With LDA, we obtain for intermetallic TaW₅Li₄ (space group Cmmm, #65) (remark: doubtful: the cell and its end members may not have kept one structure) a ΔH_mix relative to Ta₃Li₂ (I4/mmm) and W₃Li₂ (I4/mmm) of 28.03 meV atom⁻¹.